{"formula": "Co2GdBaO5", "sg": "P4/mmm", "xc": "r²SCAN+U", "field gradient Vzz (Ba) [×10²¹ V/m²]": 9.61, "field gradient's asymmetry (Ba)": 0.01, "quadrupole coupling size (Ba) [MHz]": 54.8, "highest NQR line (Ba) [MHz]": 27.4, "field gradient Vzz (Gd) [×10²¹ V/m²]": -5.06, "field gradient's asymmetry (Gd)": 0.02}
{"formula": "Co4HfB4", "sg": "P42/n", "xc": "r²SCAN", "field gradient Vzz (Hf) [×10²¹ V/m²]": -13.8, "field gradient's asymmetry (Hf)": 0.00, "quadrupole coupling size (Hf) [MHz]": 1128, "highest NQR line (Hf) [MHz]": 242, "field gradient Vzz (Co) [×10²¹ V/m²]": -2.54, "field gradient's asymmetry (Co)": 0.48}
{"formula": "SnZnAu6", "sg": "C2/m", "xc": "r²SCAN", "field gradient Vzz (Zn) [×10²¹ V/m²]": -6.57, "field gradient's asymmetry (Zn)": 0.21, "quadrupole coupling size (Zn) [MHz]": 19.4, "highest NQR line (Zn) [MHz]": 5.77, "field gradient Vzz (Sn) [×10²¹ V/m²]": -6.37, "field gradient's asymmetry (Sn)": 0.06}
{"formula": "C2H12Cl4N6Zn", "sg": "P-1", "xc": "r²SCAN+rVV10", "field gradient Vzz (Zn) [×10²¹ V/m²]": 1.81, "field gradient's asymmetry (Zn)": 0.57, "quadrupole coupling size (Zn) [MHz]": 5.35, "highest NQR line (Zn) [MHz]": 1.52}